Computed values

aqueous-phase [SbF3(OH)3]−, octahedral, singlet by B3LYP-D4/C-PCM with no outer waters → shortest bond length from Sb to F 1.971 Å, longest bond length from Sb to F 1.980 Å, shortest bond length from Sb to hydroxide 1.978 Å, longest bond length from Sb to hydroxide 1.984 Å